Computed values

Calculations on the entrance-channel complex of the gas-phase Nb(CH3O)5 + Zn(C2H5)2 → Nb(C2H5)(CH3O)4 + Zn(C2H5)(CH3O) exchange reaction (singlet) with ωB97X-D3(BJ) yield a scissile Nb–O bond distance of 1.98 Å, a MBO of the Nb–O bond that breaks in the reaction of 0.70, a scissile Zn–C bond distance of 2.03 Å, a MBO of the Zn–C bond that breaks in the reaction of 0.78, a niobium–carbon distance for the bond that the reaction forms of 2.87 Å and a Mayer bond order of the Nb–C bond formed in the reaction of 0.23.
Calculations on the intermediate in the aqueous cleavage of the Nb-O bond of NbO(OH)2-ONbO(OH)2 (a cluster model of Nb2O5) by HCl (3 further explicit waters, etchant at 1 mol/L, its parts already together, a path on which the metal first binds the new group; at this point: with the bond whole and a new group other than water on the metal) with B3LYP-D4/C-PCM yield a r(Nb–O_leaving) of 1.864 Å, a length of the new Nb-Cl bond of 2.463 Å and an angle θ between the newly formed bond and the bond to the leaving group (LG) of 96 °.
With ωB97X-D3(BJ), we obtain for the reaction of Nb(CH3)3Cl2 with CH3OH to form Nb(CH3O)(CH3)3Cl and HCl in the gas phase a length of the newly formed Nb–O bond in the first product of 1.84 Å, a first-product Mayer bond order for the newly created Nb–O bond of 1.04, a charge on Nb in the first product from Hirshfeld population analysis of 0.82 e, a r(H–Cl) for the bond formed in the second product of 1.28 Å and a BO_Mayer(H–Cl) of the new bond in product 2 of 0.99.
Calculations on the reaction of Nb(CH3O)3F2 with CH3OH to form Nb(CH3O)4F and HF in the gas phase with ωB97X-D3(BJ) yield a length of the newly formed Nb–O bond in the first product of 1.88 Å, a first-product Mayer bond order for the newly created Nb–O bond of 0.96, a charge on Nb in the first product from Hirshfeld population analysis of 1.01 e, a r(H–F) for the bond formed in the second product of 0.93 Å and a BO_Mayer(H–F) of the new bond in product 2 of 0.97.
Calculations on the third intermediate in the aqueous cleavage of the Nb-O bond of NbO(OH)2-ONbO(OH)2 (a cluster model of Nb2O5) by H2O2 (keeping its O-O bond) (3 further explicit waters, etchant at 1 mol/L, a path on which the metal first binds the new group; at this point: with the bond whole and a new group other than water on the metal) with B3LYP-D4/C-PCM yield a r(Nb–O_leaving) of 2.162 Å.